First-principles data

Formula & Symmetry & System & Method & Remark & Result \\
\hline
sapphire (Al₂O₃) & - & C_Al–Mg_Al, energetically preferred configuration in each charge state & HSE06 hybrid DFT & the supercell may bias an open shell's anisotropy; its two charges lie on unlike sites or axes; not checked against measurements & transition level above the valence band top at a hydrostatic volume change of -1.5% (+1/0) 0.954 eV; transition level above the valence band top at a hydrostatic volume change of +1.5% (+1/0) 1.022 eV; transition level above the valence band top at -2% biaxial strain in the (001) plane (+1/0) 0.915 eV; transition level above the valence band top at +2% biaxial strain in the (001) plane (+1/0) 0.872 eV; transition level above the valence band top at -1% strain under uniaxial stress along [100] in the most favourable orientation (+1/0) 0.985 eV; transition level above the valence band top at +1% strain under uniaxial stress along [100] in the most favourable orientation (+1/0) 0.972 eV \\
c-BN & - & Mg_B–v_N, energetically preferred configuration in each charge state & HSE06 hybrid DFT & not checked against measurements & transition level above the valence band top at a hydrostatic volume change of -1.5% (+1/0) 0.914 eV; transition level above the valence band top at a hydrostatic volume change of +1.5% (+1/0) 1.056 eV; transition level above the valence band top at -2% biaxial strain in the (001) plane in the most favourable orientation (+1/0) 0.746 eV; transition level above the valence band top at +2% biaxial strain in the (001) plane in the most favourable orientation (+1/0) 0.964 eV; transition level above the valence band top at -1% strain under uniaxial stress along [110] in the most favourable orientation (+1/0) 0.922 eV; transition level above the valence band top at +1% strain under uniaxial stress along [110] in the most favourable orientation (+1/0) 1.000 eV \\
α-quartz SiO₂ & P3₂21 & Hf_Si–N_O, energetically preferred configuration in each charge state & HSE06 hybrid DFT & the supercell may bias an open shell's anisotropy; depends on the cell's size; its two charges lie on unlike sites or axes; not checked against measurements & transition level above the valence band top at a hydrostatic volume change of -1.5% (+2/+1) 1.411 eV; transition level above the valence band top at a hydrostatic volume change of +1.5% (+2/+1) 1.302 eV; transition level above the valence band top at -2% biaxial strain in the (001) plane (+2/+1) 1.376 eV; transition level above the valence band top at +2% biaxial strain in the (001) plane (+2/+1) 1.307 eV; transition level above the valence band top at -1% strain under uniaxial stress along [100] in the most favourable orientation (+2/+1) 1.364 eV; transition level above the valence band top at +1% strain under uniaxial stress along [100] in the most favourable orientation (+2/+1) 1.339 eV \\
HfZrO4 & Pc & N on O's site next to Y on Zr's site, an ordered alloy, in its lowest form at each charge & HSE06 hybrid DFT & the supercell may bias an open shell's anisotropy; not checked against measurements & transition level above the valence band top at a hydrostatic volume change of -1.5% (+1/0) 1.988 eV; transition level above the valence band top at a hydrostatic volume change of +1.5% (+1/0) 2.043 eV; transition level above the valence band top at -2% biaxial strain in the (001) plane (+1/0) 1.893 eV; transition level above the valence band top at +2% biaxial strain in the (001) plane (+1/0) 2.120 eV; transition level above the valence band top at -1% strain under uniaxial stress along [100] (+1/0) 1.958 eV; transition level above the valence band top at +1% strain under uniaxial stress along [100] (+1/0) 2.064 eV \\
monoclinic HfO2 & P21/c & S on O's site next to Y on Hf's site, in its lowest form at each charge & HSE06 hybrid DFT & not checked against measurements & transition level above the valence band top at a hydrostatic volume change of -1.5% (+3/+1) 1.709 eV; transition level above the valence band top at a hydrostatic volume change of +1.5% (+3/+1) 1.732 eV; transition level above the valence band top at -2% biaxial strain in the (001) plane (+3/+1) 1.752 eV; transition level above the valence band top at +2% biaxial strain in the (001) plane (+3/+1) 1.740 eV; transition level above the valence band top at -1% strain under uniaxial stress along [100] (+3/+1) 1.721 eV; transition level above the valence band top at +1% strain under uniaxial stress along [100] (+3/+1) 1.708 eV \\
GaN & - & Mn_Ga–Sn_Ga, energetically preferred configuration in each charge state & HSE06 hybrid DFT & the pair may not be bound; a doubtful electronic state; not checked against measurements & transition level above the valence band top at a hydrostatic volume change of -1.5% (+2/+1) 0.475 eV; transition level above the valence band top at a hydrostatic volume change of +1.5% (+2/+1) 0.442 eV; transition level above the valence band top at +2% biaxial strain in the (001) plane (+2/+1) 0.309 eV; transition level above the valence band top at -1% strain under uniaxial stress along [100] in the most favourable orientation (+2/+1) 0.432 eV; transition level above the valence band top at +1% strain under uniaxial stress along [100] in the most favourable orientation (+2/+1) 0.426 eV \\
β-Si3N4 & P63/m & Ti on Si's site next to a vacancy of N, in its lowest form at each charge & HSE06 hybrid DFT & the supercell may bias an open shell's anisotropy; not checked against measurements & transition level above the valence band top at a hydrostatic volume change of -1.5% (0/-1) 2.882 eV; transition level above the valence band top at a hydrostatic volume change of +1.5% (0/-1) 2.790 eV; transition level above the valence band top at -2% biaxial strain in the (001) plane (0/-1) 2.976 eV; transition level above the valence band top at +2% biaxial strain in the (001) plane (0/-1) 2.698 eV; transition level above the valence band top at -1% strain under uniaxial stress along [100] in the most favourable orientation (0/-1) 2.836 eV; transition level above the valence band top at +1% strain under uniaxial stress along [100] in the most favourable orientation (0/-1) 2.759 eV \\
4H-SiC & P6₃mc & Cl replacing C complexed with vanadium replacing Si, energetically preferred configuration in each charge state & HSE06 hybrid DFT & not checked against measurements & transition level above the valence band top at a hydrostatic volume change of -1.5% (+3/+2) 0.712 eV; transition level above the valence band top at a hydrostatic volume change of +1.5% (+3/+2) 0.661 eV; transition level above the valence band top at -2% biaxial strain in the (001) plane (+3/+2) 0.655 eV; transition level above the valence band top at +2% biaxial strain in the (001) plane (+3/+2) 0.532 eV; transition level above the valence band top at -1% strain under uniaxial stress along [100] in the most favourable orientation (+3/+2) 0.633 eV; transition level above the valence band top at +1% strain under uniaxial stress along [100] in the most favourable orientation (+3/+2) 0.640 eV \\
hexagonal La₂O₃ & P-3m1 & Hf_La–v_O, energetically preferred configuration in each charge state & HSE06 hybrid DFT & the supercell may bias an open shell's anisotropy; not checked against measurements & transition level above the valence band top at a hydrostatic volume change of -1.5% (+3/+2) 3.969 eV; transition level above the valence band top at a hydrostatic volume change of +1.5% (+3/+2) 4.078 eV; transition level above the valence band top at -2% biaxial strain in the (001) plane (+3/+2) 3.843 eV; transition level above the valence band top at -1% strain under uniaxial stress along [100] in the most favourable orientation (+3/+2) 3.981 eV; transition level above the valence band top at +1% strain under uniaxial stress along [100] in the most favourable orientation (+3/+2) 4.022 eV \\
GaP & - & Mo_Ga center, energetically preferred configuration in each charge state & HSE06 hybrid DFT & not checked against measurements & transition level above the valence band top at a hydrostatic volume change of -1.5% (0/-1) 1.446 eV; transition level above the valence band top at a hydrostatic volume change of +1.5% (0/-1) 1.464 eV; transition level above the valence band top at -2% biaxial strain in the (001) plane in the most favourable orientation (0/-1) 1.398 eV; transition level above the valence band top at +2% biaxial strain in the (001) plane in the most favourable orientation (0/-1) 1.357 eV; transition level above the valence band top at -1% strain under uniaxial stress along [110] in the most favourable orientation (0/-1) 1.401 eV; transition level above the valence band top at +1% strain under uniaxial stress along [110] in the most favourable orientation (0/-1) 1.430 eV \\
monoclinic Ga₂O₃ & - & Be_Ga–Ti_Ga, energetically preferred configuration in each charge state & HSE06 hybrid DFT & the supercell may bias an open shell's anisotropy; its two charges lie on unlike sites or axes; not checked against measurements & transition level above the valence band top at a hydrostatic volume change of -1.5% (+1/0) 0.654 eV; transition level above the valence band top at a hydrostatic volume change of +1.5% (+1/0) 0.691 eV; transition level above the valence band top at -2% biaxial strain in the (001) plane (+1/0) 0.673 eV; transition level above the valence band top at +2% biaxial strain in the (001) plane (+1/0) 0.581 eV; transition level above the valence band top at -1% strain under uniaxial stress along [100] (+1/0) 0.692 eV; transition level above the valence band top at +1% strain under uniaxial stress along [100] (+1/0) 0.654 eV \\